When PbAs2O6 in P-31m (temperature: 300, mass of: Pb, mass: 40.0) is calculated with Boltzmann equation in r²SCAN, with Pb's mass set to 40, the κl,avg (300 K, BTE, r2SCAN, mass of one element modified) is 11.57 W/m·K, the largest principal value of the r2SCAN BTE lattice thermal conductivity tensor at 300 K with the mass of one element artificially altered is 14.82 W/m·K, the minimum over directions of the lattice thermal conductivity κl at 300 K from r2SCAN Boltzmann transport with mass substitution on one element is 5.07 W/m·K, the κL,max/κL,min at 300 K (r²SCAN, BTE, mass of one element modified) is 2.92, the mean phonon thermal conductivity of the isotopically pure crystal at 300 K from the Boltzmann transport equation in r2SCAN, with the mass of one element altered is 11.58 W/m·K and the mean relative phonon linewidth at 300 K (BTE, r2SCAN, one element's mass changed) is 1.3 %. We ran Boltzmann equation in r²SCAN, with Ba's mass set to 48 on Al2BaGe2O8 in R-3 (temperature: 300, mass of: Ba, mass: 48.0) and found that its κl,avg (300 K, BTE, r2SCAN, mass of one element modified) is 4.62 W/m·K, its largest principal value of the r2SCAN BTE lattice thermal conductivity tensor at 300 K with the mass of one element artificially altered is 6.02 W/m·K, its minimum over directions of the lattice thermal conductivity κl at 300 K from r2SCAN Boltzmann transport with mass substitution on one element is 1.83 W/m·K, its κL,max/κL,min at 300 K (r²SCAN, BTE, mass of one element modified) is 3.29, its mean phonon thermal conductivity of the isotopically pure crystal at 300 K from the Boltzmann transport equation in r2SCAN, with the mass of one element altered is 4.65 W/m·K and its mean relative phonon linewidth at 300 K (BTE, r2SCAN, one element's mass changed) is 2.1 %. We ran Boltzmann equation in r²SCAN, with H's mass set to 4 on beryllium hydride in I-42d (temperature: 300, mass of: H, mass: 4.0) and found that its κl,avg (300 K, BTE, r2SCAN, mass of one element modified) is 8.83 W/m·K, its largest principal value of the r2SCAN BTE lattice thermal conductivity tensor at 300 K with the mass of one element artificially altered is 9.52 W/m·K, its minimum over directions of the lattice thermal conductivity κl at 300 K from r2SCAN Boltzmann transport with mass substitution on one element is 7.46 W/m·K, its κL,max/κL,min at 300 K (r²SCAN, BTE, mass of one element modified) is 1.28, its mean phonon thermal conductivity of the isotopically pure crystal at 300 K from the Boltzmann transport equation in r2SCAN, with the mass of one element altered is 8.84 W/m·K and its mean relative phonon linewidth at 300 K (BTE, r2SCAN, one element's mass changed) is 3.4 %.